DFT results

bare (0001) β-Si3N4, surface N atom (bonded to 2 Si, and to Cl of the adsorbate; 0.3 Å below the adsorbate-free surface's top heavy atom) beside reacted ClF3 (split into Cl (on N) and 3 × F (on Si)), adsorption density 0.67 nm⁻²; HSE06 ΔSCF on r2SCAN+rVV10 geometries (remark: its lab check passed, but had no case like this; the surface is metastable, as it has a lower form; other products may be lower); binding energy Eb of the nitrogen 1s level with respect to the vacuum level of the surface without adsorbates (calibrated to one measured line) 404.57 eV; N 1s chemical shift referenced to the substrate's own N 1s line 1.91 eV
Ge(111) with one H bonded to every outermost Ge atom, etch step (*Ge)3GeBr + HCl(g) → (*Ge)2GeBrCl + *GeH (HCl breaking the Ge-Ge back bond), A = 1.25 nm² per surface cell; HSE06-D3(BJ)//r2SCAN+rVV10 with a ωB97M-V cluster correction (remark: r2SCAN+rVV10 missed its lab check on barriers); energy barrier from the adsorbed state 2.31 eV; ETS relative to the separated reactants 2.09 eV; energy barrier for the back reaction 1.51 eV
a-GaZnO (Ga:Zn = 1:1), Zn atom (bonded to 3 O and 1 H; to 3 O without the defect; 1.64 Å from the defect) at interstitial H (charge -1; as H on metal; nearest metals Zn at 1.6 Å, Zn at 1.6 Å, Ga at 2.7 Å, Ga at 3.0 Å and Ga at 3.4 Å); r2SCAN (remark: not checked against measurements; a learned potential made the glass; usually not the lowest form at this charge; includes a lasting rearrangement of the glass; without the cell's charged background, about 0.2 eV higher per unit of positive charge; with the core hole its sign may differ); ΔEB(Zn 1s, initial state) with respect to the pristine-film Zn average 0.64 eV; Zn 1s binding energy shift without final-state effects, relative to the same atom in the absence of the defect -0.13 eV
near-interfacial nitrogen vacancy in the Si3N4/Si(001) system, 0.3 angstroms inside the Si3N4 (amorphous) from interface 1; HSE06 (remark: one site in one model; shallow levels aren't counted; a nearby site is lower; a lower state of another sort isn't counted; the carrier is trapped on other atoms nearby; the defect moves or rebonds away from this site); stable charge state at the Si VBM 1 e; stable charge state with the Fermi level at the conduction band minimum of Si -1 e
silicon, Bi–N complex (Bi_{Si}–N_{i}), total spin moment of 0 μB in the +2 charge state and 1 μB in the +1 charge state; DD-r2SCAN (remark: such values missed their lab check); Eem for electron capture at q = +2 (vertical, if radiative) 0.94 eV; Franck-Condon photoionization energy for hole release from charge +2 0.20 eV
Ti substituting for Si at the coincidence interface of tetragonal MoSi2(110) with β-Si3N4(0001), most stable site, one solute atom per 0.53 nm², matched at 3:1 surface cells, rotated by 29.9°, Si3N4 strained by 3.1% and 2.8%; r2SCAN (remark: an idealized interface, with no sites tried inside the Si3N4); d_min(Ti-N) at the Ti solute 2.12 Å; d_min(Ti-Mo) at the Ti solute 2.60 Å; d_min(Ti-Si) at the Ti solute 2.63 Å; Bader charge on the Ti solute atom 1.40 e; Hirshfeld-partitioned magnetic moment of solute Ti 0.00 μ_B; V_Vor(Ti solute) 13.9 Å3
Pd segregant at the coincidence interface between Rh(111) and β-Si3N4(0001), solute coverage 1 atom per 1.56 nm², 25:3 coincidence cell, 30° rotation, Si3N4 strained 2% and 2%; r2SCAN (remark: not checked against measurements; an idealized interface, with no sites tried inside the Si3N4; the host has moments that may be an artifact; the fracture surfaces are metastable); fracture-surface segregation energy of a solute in Rh, from a bulk substitutional site to the Rh fracture surface, negative if bound -0.45 eV
reaction of the OH⁻ anion with Si(GeH3)(SiH3)(OH)–GeH3 (model compound for SiGe) that cleaves the Si–Ge linkage in water, plus 3 explicit H2O, etchant conc. 1 M, proceeding associatively; ωB97M-V/SMD//B3LYP-D4 (remark: this method missed its lab check; ωB97M-V's barriers for Ge and SiGe are far above those from measured etch rates); gas-phase electronic contribution to the activation free energy at 25 °C 23.7 kJ mol⁻¹; continuum solvation correction ΔΔG_solv to the free-energy barrier at 25 °C 25.1 kJ mol⁻¹; zero-point energy contribution to the Gibbs free energy of activation at 25 °C 0.2 kJ mol⁻¹; thermal enthalpy term in the activation free energy at 25 °C -5.3 kJ mol⁻¹; entropy correction (-TΔS) to the Gibbs activation energy at 25 °C 14.2 kJ mol⁻¹
chemisorbed C on stepped Rh(211), most favorable site, 1.4 C atoms nm⁻²; rev-vdW-DF2; vertical offset of C above the highest atoms of the clean substrate -0.49 Å; C–Rh nearest-neighbour distance 1.96 Å; Bader net atomic charge Q(C) -0.48 e
gas-phase ion-pair formation e⁻ + RhCp(vtms)(CO) → Rh(vtms)(CO)⁺ (rearranged) + Cp⁻ + e⁻, vtms: vinyltrimethylsilane; B2GP-PLYP-D3(BJ)//ωB97X-D3(BJ) (remark: not checked against measurements); 0 K thermochemical threshold energy 8.50 eV
magnesium oxide, Ag-on-Mg substitution (Ag_{Mg}), total spin moment of 2 μB in the +1 charge state and 1 μB in the 0 charge state; r2SCAN (remark: such barriers missed their lab check, and real ones can be far lower); Eb (Marcus), hole capture, q = 0 0.00 eV
Si substituting for Ti at the coincidence interface of C54 TiSi2(001) with Ti-terminated TiN(111), interfacial area of 1.38 nm² per antisite, 7:19 surface-cell matching, rotated 4.2°, strains of -3.1% and -3.6% applied to TiN, a the shortest and c the longest lattice axis; PBEsol (remark: the same calculation in r2SCAN missed its lab check; an idealized interface, with no sites tried inside the TiN; the host has moments that may be an artifact; the interface was relaxed in a higher electronic state; may depend strongly on the coverage; the conductor would break within itself first); Rice–Wang ΔW_sep per antisite atom (TiN fracture surface, < 0 embrittling) -0.25 eV
interstitial hydrogen near the interfaces of a Hf0.5Zr0.5O2/SiO2 bilayer dielectric on Si(001), interface 1: SiO2/top Si(001) face, depth into amorphous SiO2: 0.7 Å, bonded neighbors: 2 Si (charge +1), 1 Si (charge -1); r2SCAN (remark: one site in one model; a metastable level in HSE06; its rebonding leaves an atom further out short of a bond; not converged with the cell's size; its depth differs with its charge; the same calculation in HSE06 missed its lab check); Et − Ev (0/-1), Si 0.39 eV
4H-silicon carbide, F-on-C substitution next to a vanadium-on-Si substitution, 4H polytype, charge +1, spin 3/2, on the hexagonal site of C and the quasi-cubic site of Si, about C1 symmetry, nucleus: Si with 4 C at 1.86 to 1.89 Å, 3.12 Å from the atom with the most spin; HSE06 (remark: this charge is never the stable one; a state with opposed spins is lower; the ground state is unsure; the isotropic part lacks core polarization); eigenvalue of A(²⁹Si) closest to zero -11.5 MHz; ²⁹Si principal hyperfine coupling constant (intermediate in magnitude) -11.5 MHz; largest-magnitude principal value of the ²⁹Si hyperfine tensor -13.3 MHz
amorphous phase of In-Ga-Zn-O with 1:1:2 cation stoichiometry, O atom (neighbours Zn at 1.87 Å (which has 3 O), Zn at 2.06 Å (4 O), In at 2.23 Å (5 O), In at 2.30 Å (5 O); 3.11 Å from the defect) at an O vacancy (charge +2; the missing O was bonded to 2 In and 2 Zn; nearest metals Zn at 2.3 Å, In at 2.3 Å, In at 2.4 Å, Zn at 2.9 Å and Zn at 3.2 Å), 1 eV line broadening, absolute energy scale set by the measured peak of ZnO; LAK with a full core hole on r2SCAN geometries (remark: not checked against measurements; a learned potential made the glass; includes a lasting rearrangement of the glass); O K-edge XAS peak cross-section (1st of 4 peaks) 1.23 Mb; σ_abs at O K-edge peak 2 of 4 0.80 Mb; σ_abs at the 3rd of 4 O K-edge peaks 0.61 Mb; O K-edge absorption cross section at the 4th of 4 peaks 0.40 Mb
germanium dangling bond back-bonded to three germanium atoms near the interface of GeO2 with Ge(001), 1.5 Å into the Ge from interface 2, total charge 0, reaction: Ge-H + HF → Ge-F + H2; r2SCAN+rVV10 (remark: one path at one site in one model; not checked against measurements); transition state (TS) energy with the non-interacting neutral passivated defect and HF gas molecule as the reference 1.39 eV; energy of the reaction end point, taking the isolated charge-neutral passivated site plus HF(g) as zero -0.23 eV; reaction energy ΔEr with non-interacting reactants and non-interacting products -0.34 eV
O-site Cl in amorphous Ga-Zn mixed oxide ([Ga]:[Zn] = 2:1), O position, pre-defect bond distances (Å): 1.94 (Ga), 1.97 (Zn), 1.98 (Zn), 2.13 (Ga); DD-PBE0 (remark: a learned potential made the glass; not checked against measurements; one site in one model); (+1/−1) thermodynamic transition level below the conduction band edge 0.31 eV
gaseous Mn(C2H4)(CO)2, name: dicarbonyl(ethylene)manganese; ωB97M-V//ωB97X-D3(BJ) (remark: not checked against measurements); adiabatic ionization energy 6.04 eV
Al(dmap)(CH3)2 adsorbed on Al/Cu-terminated θ-CuAl2(101), dmap: 1-dimethylamino-2-propoxide; RPBE//rev-vdW-DF2 (remark: the same calculation in rev-vdW-DF2 missed its lab check); adsorption energy ΔE_ads (exothermic negative) -0.19 eV; formation energy w.r.t. Al(s) + CH4(g) + H2O(g) + NH3(g) + H2(g) 5.62 eV
pseudomorphic Si0.5Ge0.5/Si(001), Si atom (bonded to 4 Si at 2.34 to 2.35 Å; 2.6 Å from the defect's centre; 7.5 Å into the Si from the interface) at interstitial H (charge -1; 7.3 Å into the Si from the interface) in a stack; r2SCAN ΔSCF on HSE06 geometries (remark: atoms' shifts narrowly missed their lab check; one small model of the interface; the frozen core made Si's shifts 12% too large in test molecules; includes this model's interface dipole); Si 2p BE shift (reference: mean line position inside defect-free Si0.5Ge0.5) -0.50 eV
N on O's site near the interface of amorphous SiO2 on amorphous InGaZnO4, 0.8 Å into the amorphous InGaZnO4 from interface 1, at a site bonded to 1 Ga + 1 In + 1 Si; HISS (remark: one site in one model; a metastable level in HSE06; includes a wider rearrangement of the stack; the same calculation in HSE06 missed its lab check); (+1/0) charge transition level above the VBM of amorphous InGaZnO4 2.10 eV
Os + Ir system (two neutral atoms in free space), collision: head-on, energy: CM frame, electronic state: lowest found; scalar-relativistic r2SCAN (remark: not checked against measurements; lacks spin-orbit coupling, which matters here); distance of closest approach at 1 eV 1.759 Å; distance of closest approach at 3 eV 1.708 Å; distance of closest approach at 10 eV 1.592 Å; distance of closest approach at 30 eV 1.433 Å; distance of closest approach at 100 eV 1.216 Å
antiparallel bilayer CdI2-type CaCl2, sliding AbC AcB → AbC BaC, site letters run upward through the stack, cations lowercase and anions uppercase; rev-vdW-DF2 (remark: not checked against measurements); shear domain wall energy γDW from the Frenkel-Kontorova model 0.429 eV/nm; tensile DW energy (FK model) 0.670 eV/nm; width of a tensile domain wall in the Frenkel–Kontorova model 4.59 nm
ordered Mg0.125Zn0.875Se (F-43m, no. 216), interstitial Ta atom (Ta_{i}), ordered alloy; DD-RSH-CAM (remark: a lower state may be missing; a further charge may be stable; this method missed its lab check); lowest thermodynamically stable charge state 0.00 e